Task: estimate the r²SCAN+rVV10 result for Al0.61Zr0.39O1.695 glass (remark: a learned potential made the glass).
Answer: mass density 4.26 g/cm³

Q: What does a learned potential give for lanthanum silicon aluminum oxynitride glass (Si/(La+Si+Al) = 0.36, Al/(La+Si+Al) = 0.13, N/(N+O) = 0.2)?
A: The mass density is 4.857 g/cm³, the number density n is 68.254 atoms/nm³ and the average cation coordination number is 5.625.

Q: What does r²SCAN+rVV10 give for Si0.46Ge0.29Al0.13B0.12O1.875 glass (remark: a learned potential made the glass)?
A: The mass density is 2.759 g/cm³, the Young's modulus of elasticity is 58.384 GPa, the average cation coordination number is 3.904, the mean bond length is 1.652 Å and the formation energy is -2.551 eV/atom.

Q: What does a learned potential give for amorphous Ge26As16Ga12Se34Te12?
A: The mass density is 4.796 g/cm³, the number density n is 35.489 atoms/nm³ and the mean number of nearest neighbours per atom is 3.067.

Q: What does r²SCAN+rVV10 give for Si0.51Ge0.25Sr0.24O1.76 glass (remark: a learned potential made the glass)?
A: The mass density is 3.32 g/cm³.

Q: What does r²SCAN+rVV10 give for Ti0.5Hf0.3La0.2O1.9 glass (remark: a learned potential made the glass)?
A: The mass density is 6.17 g/cm³.

Task: estimate the r²SCAN+rVV10 result for amorphous Sb28Ga10Te62 (remark: a learned potential made the glass).
Answer: mass density 5.718 g/cm³, Young's modulus of elasticity 21.298 GPa, mean number of nearest neighbours 2.763, mean bond length 2.825 Å and formation energy -0.071 eV/atom

Q: What does r²SCAN+rVV10 give for Al0.61Zr0.31Hf0.08O1.695 glass (remark: a learned potential made the glass)?
A: The mass density is 4.66 g/cm³.

Q: What does r2SCAN meta-GGA give for glassy Ni0.55Ir0.18Ta0.09P0.18 (remark: a learned potential made the glass)?
A: The mass density is 12.0 g/cm³.

Task: estimate the r²SCAN+rVV10 result for amorphous Ti54Bi30Ga16 oxide (remark: a learned potential made the glass).
Answer: mass density 5.796 g/cm³, Young's modulus of elasticity 82.337 GPa, average cation coordination number 5.363, mean bond length 2.051 Å and formation energy -2.575 eV/atom

Task: estimate the r²SCAN+rVV10 result for Zn0.74Mg0.15Zr0.11O1.11 glass (remark: a learned potential made the glass).
Answer: mass density 5.14 g/cm³

Task: estimate the a learned potential result for Ga0.14Ge0.17Sb0.19S0.5 glass.
Answer: mass density 3.993 g/cm³, number density n 39.243 atoms/nm³ and mean number of nearest neighbours per atom 2.963